First-principles data

formula, symmetry, system, method, remark, result
clean Ru(0001), -, "O atom (bonded to 3 Ru of the surface) of adsorbed atomic O, at a coverage of 0.99/nm²", r²SCAN ΔSCF on r²SCAN+rVV10 geometries, not checked against measurements, "shift in O 1s core ionisation energy (binding energy plus adsorbate-free surface work function) relative to oxygen attached to 2 H in H2O gas -4.53 eV; initial-state (IS) shift of the O 1s core-electron binding energy from that of O attached to 2 H in gaseous H2O, corrected by adding the adsorbate-free surface's work function 1.92 eV; relaxation contribution to the O 1s chemical shift relative to O bonded to 2 H in the free H2O molecule, after addition of the adsorbate-free substrate's work function -6.45 eV"
"fully oxygen-covered TiN(111), with the O adatoms extending the N sublattice and a third of them carrying H", -, "O atom (bonded to O, and to Ti of the surface; one of 2 alike) of intact adsorbed O2, at a coverage of 1.08/nm²", PBEsol ΔSCF on r²SCAN+rVV10 geometries, "not checked against measurements; an idealized termination; at best metastable, as a reacted form is lower; a bond of the surface opens", shift in O 1s core ionisation energy (binding energy plus adsorbate-free surface work function) relative to oxygen attached to 2 H in H2O gas -4.87 eV
p(2×2) asymmetric-dimer reconstruction of clean Ge(100), -, "O atom (bonded to H and C) of intact adsorbed acetic acid, at a coverage of 0.78/nm²", HSE06 ΔSCF on r²SCAN+rVV10 geometries, "not checked against measurements; less sure, as electrons probably drifted into a level that the hole pulls down", ΔBE(O 1s) vs. O bonded to H and C in AcOH(g) -1.24 eV
α-Al2O3, -, "H_i, charge -1, atom: O with 4 Al at 1.84 to 2.16 Å, 3.5 Å from the defect", HSE06 ΔSCF on r²SCAN geometries, such values missed their lab check, O 1s core-level shift relative to the perfect crystal -0.60 eV
amorphous InGaZnO4 of low density (5.53 g/cm³), -, "O atom (neighbours Ga at 1.90 Å (which has 4 O), Zn at 1.95 Å (5 O), In at 2.07 Å (4 O); 2.65 Å from the defect) at an O vacancy holding one H (charge +1; as H on metal; the missing O was bonded to 4 In; nearest metals In at 2.2 Å, In at 2.3 Å, In at 2.5 Å, In at 2.5 Å and Ga at 3.5 Å)", LAK ΔSCF on r²SCAN geometries, "not checked against measurements; a learned potential made the glass; without the cell's charged background, about 0.2 eV higher per unit of positive charge", O 1s core-level binding energy shift relative to the O average in the defect-free film 0.44 eV
"hydroxylated α-cristobalite SiO2(101) (single silanols, 4.9 OH/nm²)", -, "O atom (bonded to C and Al) of intact adsorbed Al(OiPr)3, at a coverage of 0.61/nm²", r²SCAN ΔSCF on r²SCAN+rVV10 geometries, not checked against measurements, core-level O 1s binding-energy shift (relative to O bonded to C and Al in gaseous Al(OiPr)3) -0.64 eV; initial-state part of the O 1s shift (relative to O bonded to C and Al in gaseous Al(OiPr)3) -0.16 eV; final-state (screening) part of the O 1s shift (relative to O bonded to C and Al in gaseous Al(OiPr)3) -0.48 eV
a-In–Ga–Zn–O with cation ratio In:Ga:Zn = 5:1:3, -, "O atom (neighbours Ga at 1.83 Å (which has 4 O), Zn at 1.96 Å (4 O), Zn at 2.05 Å (4 O), In at 2.48 Å (6 O); 2.5 Å from the defect) at interstitial H (charge -1; as H on metal; nearest metals In at 1.8 Å, Zn at 1.9 Å, In at 2.3 Å, Ga at 2.5 Å and Zn at 3.4 Å)", r²SCAN ΔSCF, "not checked against measurements; a learned potential made the glass; usually not the lowest form at this charge; without the cell's charged background, about 0.2 eV higher per unit of positive charge", O 1s core-level binding energy shift relative to the O average in the defect-free film -0.11 eV
HfSiO4, I41/amd, "vacancy of O next to a vacancy of Si, charge -2, atom: O with 2 Hf at 1.96 Å, 1.8 Å from the defect", r²SCAN ΔSCF, such values missed their lab check, "O 1s core-level shift relative to the perfect crystal -2.67 eV; O 1s BE shift due to initial-state effects, relative to the perfect lattice -2.00 eV; final-state contribution to the O 1s core-level shift relative to the perfect crystal -0.67 eV"
amorphous Al2O3 on amorphous InGaZnO4, -, O atom (bonded to 1 Zn at 1.93 Å and 3 In at 2.15 to 2.21 Å; 2.5 Å from the defect's centre; 3.1 Å into the amorphous InGaZnO4 from the interface) at an O vacancy with added NH (charge 0; 1.2 Å into the amorphous InGaZnO4 from the interface) in a stack, PBEsol ΔSCF on HSE06 geometries, atoms' shifts narrowly missed their lab check; one small model of the interface, "O 1s binding energy shift with respect to the same atom without the defect -0.11 eV; initial-state term of ΔE_B(O 1s) relative to the same atom in the defect-free model -0.08 eV; O 1s ΔBE, final-state part (with defect minus without, same atom) -0.03 eV"
rhombohedral LaAlO3, -, "V_O-V_La associate, charge -1, atom: O with 2 Al at 1.86 Å and 3 La at 2.54 to 2.65 Å, 2.7 Å from the defect", r²SCAN ΔSCF, such values missed their lab check, "O 1s core-level shift relative to the perfect crystal -0.33 eV; O 1s BE shift due to initial-state effects, relative to the perfect lattice -0.43 eV; final-state contribution to the O 1s core-level shift relative to the perfect crystal 0.10 eV"
monoclinic HfO2, P21/c, "V_O-Zr_Hf associate, charge 0, on the O site with 4 Hf at 2.14 to 2.25 Å, atom: O with 3 Hf at 2.16 to 2.21 Å and 1 Zr at 2.22 Å, 2.2 Å from the defect", r²SCAN ΔSCF, such values missed their lab check, O 1s BE shift referenced to the same crystallographic site in the pristine host 0.03 eV; O 1s core-level binding energy shift relative to the average over O sites in the perfect crystal 0.27 eV; initial-state contribution to the O 1s core-level shift relative to the same site in the perfect crystal 0.14 eV; final-state contribution to the O 1s core-level shift relative to the same site in the perfect crystal -0.11 eV
a-Ga-Zn-O (cation ratio Ga:Zn = 2:1), -, "O atom (neighbours Zn at 1.88 Å (which has 4 O), Zn at 1.91 Å (4 O), Zn at 1.95 Å (5 O); 2.32 Å from the defect) at an O vacancy (charge 0; the missing O was bonded to 2 Ga and 2 Zn; nearest metals Ga at 1.4 Å, Ga at 1.6 Å, Zn at 2.1 Å, Zn at 2.6 Å and Ga at 3.4 Å)", HSE06 ΔSCF on r²SCAN geometries, not checked against measurements; a learned potential made the glass, O 1s core-level binding energy shift relative to the O average in the defect-free film -1.42 eV
a-In–Ga–Zn–O with cation ratio In:Ga:Zn = 1:2:1, -, "O atom (neighbours Zn at 1.90 Å (which has 5 O), Zn at 1.96 Å (4 O), In at 2.11 Å (6 O), In at 2.33 Å (5 O); 2.55 Å from the defect) at an O vacancy holding two H (charge 0; as two H on metals; the missing O was bonded to 1 In, 2 Ga and 1 Zn; nearest metals Zn at 1.9 Å, Ga at 2.0 Å, In at 2.2 Å, Ga at 3.0 Å and Ga at 3.2 Å)", r²SCAN ΔSCF, not checked against measurements; a learned potential made the glass; includes a lasting rearrangement of the glass, O 1s core-level binding energy shift relative to the O average in the defect-free film -0.78 eV
amorphous Al2O3 film on a β-Ga2O3(-201) substrate, -, O atom (bonded to 1 H at 1.07 Å and 3 Ga at 1.92 to 2.09 Å; bonded to the added H; 3.7 Å into the β-Ga2O3 from the interface) at an O vacancy with added H (charge +3; 4.6 Å into the β-Ga2O3 from the interface) in a stack, r²SCAN ΔSCF on HSE06 geometries, atoms' shifts narrowly missed their lab check; one small model of the interface; the glass has partly ordered; includes a wider rearrangement of the stack; atoms move off their sites; the passivant doesn't stay bonded at the defect, core-level O 1s binding-energy shift (relative to the mean line inside the β-Ga2O3 without the defect) 2.45 eV
SiO2 on Si(110), -, O atom (bonded to 2 Si at 1.58 to 1.80 Å with an angle of 132°; 0.0 Å from the defect's centre; 5.8 Å into the amorphous SiO2 from the interface) at an O dangling bond (backed by one Si) (charge -1; 5.8 Å into the amorphous SiO2 from the interface) in a stack, PBEsol ΔSCF on HSE06 geometries, atoms' shifts narrowly missed their lab check; one small model of the interface; atoms move off their sites, "O 1s binding energy shift with respect to the same atom without the defect -2.63 eV; initial-state term of ΔE_B(O 1s) relative to the same atom in the defect-free model -1.93 eV; O 1s ΔBE, final-state part (with defect minus without, same atom) -0.70 eV"
a-In-Zn-O (cation ratio In:Zn = 5:1), -, "O atom (neighbours In at 2.00 Å (which has 4 O), In at 2.03 Å (5 O), In at 2.19 Å (5 O); 3.04 Å from the defect) at an O vacancy (charge +2; the missing O was bonded to 1 In and 2 Zn; nearest metals In at 2.4 Å, Zn at 2.4 Å, Zn at 2.7 Å, In at 3.6 Å and In at 3.7 Å)", r²SCAN ΔSCF, "not checked against measurements; a learned potential made the glass; without the cell's charged background, about 0.2 eV higher per unit of positive charge", O 1s core-level binding energy shift relative to the O average in the defect-free film 0.58 eV
HfO2/SiO2 on Si(110), -, O atom (bonded to 2 Si at 1.61 to 1.62 Å with an angle of 138°; 0.4 Å into the amorphous HfO2 from the SiO2/HfO2 interface nearest the channel's lower face) in a stack, HSE06 ΔSCF, atoms' shifts narrowly missed their lab check; one small model of the interface; includes this model's interface dipole, O 1s XPS chemical shift referenced to the mean line in the interior of the amorphous SiO2 above the channel -0.08 eV
glassy Ga2O3, -, "O atom (neighbours Ga at 1.87 Å (which has 4 O), Ga at 1.91 Å (4 O), Ga at 1.94 Å (4 O); 2.06 Å from the defect) at an O vacancy (charge +2; the missing O was bonded to 3 Ga; nearest metals Ga at 1.9 Å, Ga at 2.0 Å, Ga at 2.1 Å, Ga at 2.7 Å and Ga at 2.9 Å)", r²SCAN ΔSCF, "not checked against measurements; a learned potential made the glass; without the cell's charged background, about 0.2 eV higher per unit of positive charge", O 1s core-level binding energy shift relative to the O average in the defect-free film 0.80 eV
SiO2 on InGaZnO4 (both amorphous), -, O atom (bonded to 2 Ga at 1.84 Å and 1 In at 2.34 Å; 1.7 Å from the defect's centre; 3.9 Å into the amorphous InGaZnO4 from the interface) at a Ga vacancy with added H (charge -2; 2.9 Å into the amorphous InGaZnO4 from the interface) in a stack, PBEsol ΔSCF on HSE06 geometries, atoms' shifts narrowly missed their lab check; one small model of the interface; includes a wider rearrangement of the stack, "O 1s XPS peak shift toward higher binding energy from the average position inside the amorphous InGaZnO4 before the defect is introduced -0.29 eV; ΔE_init(O 1s) relative to the mean binding energy inside defect-free a-InGaZnO4 -0.56 eV; O 1s final-state shift, referenced to the mean peak position in the interior of the pristine amorphous InGaZnO4 0.27 eV"
pristine NiAl (110) facet, -, "O atom (in OH; bonded to H, and to 2 Al and Ni of the surface; one of 2 alike) of reacted H2O2 (split into 2 × OH (on Al and Ni)), at a coverage of 1.08/nm²", r²SCAN ΔSCF on r²SCAN+rVV10 geometries, not checked against measurements; other products may be lower, "O 1s core-level shift relative to O bonded to H and O in gas-phase H2O2 (adsorbate-free surface's work function added) -3.38 eV; initial-state part of the O 1s shift (relative to O bonded to H and O in gaseous H2O2, after adding the adsorbate-free surface's work function) 0.66 eV; final-state (screening) part of the O 1s shift (relative to O bonded to H and O in gaseous H2O2, after adding the adsorbate-free surface's work function) -4.04 eV"
amorphous In-Ga-Zn oxide (In:Ga:Zn = 1:1:2), -, "O atom (of a hydroxyl; neighbours Ga at 1.85 Å (which has 4 O), In at 2.16 Å (5 O); H at 0.990 Å; 0.99 Å from the defect) at interstitial H (charge +1; as a hydroxyl; nearest metals Ga at 2.4 Å, Ga at 2.6 Å, In at 2.8 Å, Zn at 3.1 Å and In at 3.3 Å)", LAK ΔSCF on r²SCAN geometries, "a learned potential made the glass; without the cell's charged background, about 0.2 eV higher per unit of positive charge", O 1s core-level binding energy shift relative to the O average in the defect-free film 1.78 eV
a-In–Ga–Zn–O with cation ratio In:Ga:Zn = 3:2:1, -, "O atom (neighbours In at 2.09 Å (which has 5 O), In at 2.17 Å (6 O), In at 2.28 Å (6 O), In at 2.42 Å (6 O)), non-defective cell, melt-quench realization 1", LAK ΔSCF on r²SCAN geometries, not checked against measurements; a learned potential made the glass, O 1s core-level binding energy shift relative to the O average in the defect-free film -0.56 eV
HfO2 on Al2O3 (both amorphous), -, O atom (bonded to 1 Al at 1.83 Å and 2 Hf at 2.09 to 2.13 Å; 2.8 Å from the defect's centre; 1.7 Å into the amorphous HfO2 from the interface) at an O vacancy (charge 0; 3.1 Å into the amorphous HfO2 from the interface) in a stack, r²SCAN ΔSCF on HSE06 geometries, atoms' shifts narrowly missed their lab check; one small model of the interface, O 1s XPS peak shift toward higher binding energy from the average position inside the amorphous HfO2 before the defect is introduced 0.56 eV
a-In–Ga–Zn–O with cation ratio In:Ga:Zn = 1:1:4, -, "O atom (neighbours Ga at 1.84 Å (which has 4 O), Zn at 1.99 Å (4 O), Zn at 2.02 Å (4 O)), non-defective cell, melt-quench realization 1", r²SCAN ΔSCF, not checked against measurements; a learned potential made the glass, O 1s core-level binding energy shift relative to the O average in the defect-free film -0.31 eV